Crystal; Symmetry; System; Theory; Remark; A_iso(⁶⁹Ga) [MHz]; Axial hyperfine coupling constant b of ⁶⁹Ga (with A∥ = a + 2b) [MHz]
wurtzite GaN; P6₃mc; interstitial gold, charge 0, spin 1/2, about C1 symmetry, nucleus: Ga with 2 N at 1.90 to 1.91 Å, 1 Au at 2.29 Å and 3 Ga at 2.50 to 2.72 Å, part of the defect and with the most spin; DD-PBE0 on HSE06 geometries; the isotropic part lacks core polarization; 2922; 88.8